Calculated properties

Q: What does r2SCAN on r2SCAN+rVV10 geometries give for a surface O atom (bonded to H and Si, and to La of the adsorbate; level with the adsorbate-free surface's top heavy atom) beside the adsorbed product of the step La-O-H* + Hf(NMe2)4 → La-O-Hf(NMe2)3* + HNMe2 (earlier: LaCp3 binds at O-H and loses Cp as CpH, then H2O replaces the grafted group's Cp with OH, releasing CpH (twice)) on (101) surface of α-cristobalite SiO₂ with a single-silanol density of 4.9 nm⁻² (coverage 0.61 per nm²) (remark: the product may have lower forms)?
A: The Bader charge of O (ground state) is -1.48 e and the Bader charge of O (with the core hole, counting its charge) is -0.89 e.

Task: estimate the r2SCAN on r2SCAN+rVV10 geometries result for a surface O atom (bonded to 2 Al, and to Ga of the adsorbate; accepting an H bond from O; level with the adsorbate-free surface's top heavy atom) beside the adsorbed product of the step O-H* + GaMe3 → O-GaMe2* + CH4 on hydroxylated (0001) surface of α-Al₂O₃ with a bridging OH density of 15.3 nm⁻² (coverage 0.73 per nm²) (remark: the product may have lower forms).
Answer: Bader charge of O (ground state) -1.50 e and Bader charge of O (with the core hole, counting its charge) -0.88 e

Task: estimate the r2SCAN result for an oxygen divacancy in baddeleyite-type HfO₂ (charge 0, on the O site with 4 Hf at 2.14 to 2.25 Å, atom: O with 4 Hf at 2.11 to 2.29 Å, 2.5 Å from the defect) (remark: the vacancy's electrons may be shared out unevenly).
Answer: Bader charge of O (ground state) -1.37 e and change in the Bader charge of O (from the perfect crystal) -0.02 e

Task: estimate the r2SCAN result for C replacing O complexed with Si replacing Zr in m-ZrO₂ (charge -2, on the O site with 4 Zr at 2.15 to 2.27 Å).
Answer: Bader charge of O (one atom 2.0 Å from the defect's centre) -1.47 e, Bader charge of O (one atom 2.2 Å from the defect's centre) -1.49 e, Bader charge of Zr (one atom 2.5 Å from the defect's centre) 2.51 e, Bader charge of O (one atom 2.5 Å from the defect's centre) -1.48 e, Bader charge of O (one atom 2.7 Å from the defect's centre) -1.29 e and Bader charge of Zr (one atom 2.7 Å from the defect's centre) 2.54 e

Q: What does r2SCAN on r2SCAN+rVV10 geometries give for a surface O atom (bonded to Ga, Zn and In, and to Mg of the adsorbate; 1.7 Å below the adsorbate-free surface's top heavy atom) beside intact adsorbed MgCp2 on pristine am-InGaZnO₄ surface (coverage 0.86 per nm²) (remark: one small patch, and a learned potential made the glass; partly dissociated, with a bond stretched by over 18%; at best metastable, as a reacted form is lower)?
A: The Bader charge of O (ground state) is -1.37 e and the Bader charge of O (with the core hole, counting its charge) is -0.84 e.